r2SCAN+rVV10 gives the etch step (*Si)2(*SiI)SiI + I(g) → (*Si)2SiI2 + *SiI• (I• breaking the Si-Si dimer bond) on I-terminated Si(100)-(2×1), one I per dimer atom (1.18 nm² surface cell) (remark: includes the strain of a crowded layer; without the halogen atom's spin-orbit coupling) a zero-point energy correction to the pre-reaction adsorption energy of 0.01 eV.